[SevenNet-l3i5 (machine-learned potential)] orthorhombic manganese cobalt boride MnCoB₂(100) slab [Pmn2₁], film thickness 7.6 Å: surface energy σ = 2.64 J m⁻²
[r²SCAN] cubic AlN [F4̄3m], Fe incorporated on the Al sublattice (Fe_Al), substitution level 1/27: energy of substitution = 3.61 eV
[PBEsol] trigonal TiCuAl₃ intermetallic [P3m1]: length of lattice vector a = 4.164 Å, lattice parameter c = 5.425 Å, theoretical density = 3.921 g/cm3, average nearest-neighbor distance = 2.568 Å, minimum atomic pair distance r_min = 2.423 Å
[LDA] tetragonal tungsten molybdenum nitride WMoN [I4₁md] (remark: doubtful: it includes the strain energy of another functional's geometry): formation enthalpy = -0.49 eV atom⁻¹
[PET-OMat-S (machine-learned potential)] rhombohedral titanium ruthenium vanadium oxide TiRuV₂O₆ [R3]: atomic volume = 10.7 Å³/atom
[r2SCAN+D4] tetragonal LaCuOSe(100) slab [P4/nmm], film thickness 8.0 Å: E_vac − E_CBM = 1.88 eV
[r²SCAN] orthorhombic MgSnCdZnO₄ [Pmmm] (remark: doubtful: it includes the strain energy of another functional's geometry): formation enthalpy = -1.46 eV atom⁻¹
[PBEsol] Y₃Au₂ intermetallic, (100)-oriented slab, roughly 8 Å in thickness, outermost Au sites occupied by Cu: average nearest-neighbor distance = 2.818 Å, thickness t measured between outermost atomic centres = 6.088 Å, nearest-neighbour distance from a substitution site to the rest of the slab = 2.722 Å
[PBE] rhodium germanide RhGe, (001)-oriented slab, roughly 10 Å in thickness, outermost Ge sites occupied by Si: E_vac − E_F = 4.59 eV
[HSE06@PBE] orthorhombic CdZn₄SSe₄(100) slab [Imm2], film thickness 6.1 Å: E_vac − E_CBM = 3.71 eV
[PBEsol] trigonal indium aluminum antimonide In₂AlSb₃(112̄0) slab [P3m1], film thickness 6.8 Å: E_vac − E_CBM = 4.63 eV
[PBEsol] C54-TiSi₂, Mo incorporated on the Ti sublattice (Mo_Ti), substitution level 1/12: length of lattice vector a = 4.750 Å, b = 8.165 Å, lattice parameter c = 8.490 Å, ⟨d⟩ from the doped site to its 10 NNs = 2.658 Å, relative variation of the volume per atom = -0.474 %
[PBE+D3(BJ)] orthorhombic ordered Ge₀.₅Si₀.₅O₂(100) slab [Cmmm], film thickness 9.1 Å: VBM depth below vacuum = 7.67 eV
[PET-MAD-S 1.6 (machine-learned potential)] cubic Al₃Zn intermetallic [Pm3̄m], (111) surface, film thickness 7.0 Å: surface energy σ = 0.88 J m⁻²
[PET-OMat-S (machine-learned potential)] monoclinic ordered Hf₀.₅Ti₀.₅O₂ [Pc]: atomic volume = 11.0 Å³/atom
[PBE+D3(BJ)] 2H-PbI₂ [P3̄m1]: harmonic average of the effective mass of holes over crystal directions = 0.680 m_e
[PBE] LaSn2Pb [P4/mmm]: speed of sound (longitudinal, polycrystalline) = 3.172 km/s, S-wave velocity of the polycrystalline material = 1.701 km/s, θ_D from elastic constants = 184.2 K
[r2SCAN+D3(BJ)] trigonal W₂SSe₂Te [P3m1], neutral Te vacancy (V_Te), 24 atoms per supercell: average outward movement of the atoms coordinating the defect site = -0.123 Å, maximum displacement of a host atom from its unrelaxed position = 0.155 Å
[r²SCAN] zinc blende GaN(110) slab [F4̄3m], film thickness 9.6 Å: calculated energy gap = 1.80 eV; vs measured: bulk GaN (zincblende, F-43m): band gap 3.23 eV (298 K)
[MACE-MPA-0 (machine-learned potential)] ordered In₀.₅Ga₀.₅Se, ultrathin sheet: average in-plane Young's modulus of the sheet = 57.08 N/m, E_mix (reference: InSe and GaSe sheets of the same type) = 5.501 meV/atom
[PBE+SOC] Sn₂PbGe₃Se₆, ultrathin sheet (remark: doubtful: it includes the strain energy of another functional's geometry): formation enthalpy = -0.27 eV atom⁻¹
[PBEsol] wurtzite InP, Te incorporated on the P sublattice (Te_P), substitution level 1/18: length of lattice vector a = 4.183 Å, lattice parameter c = 6.854 Å, ⟨d⟩ from the doped site to its 4 NNs = 2.857 Å, relative variation of the volume per atom = 2.320 %
[PBEsol] rhombohedral ordered K₂Se₀.₅Te₀.₅ [R3̄m]: electron effective mass m* = 0.31 m_e
[r²SCAN] tetragonal ordered Mo₀.₅W₀.₅O₃ [P4mm] (remark: doubtful): electron effective mass m* = 0.24 m_e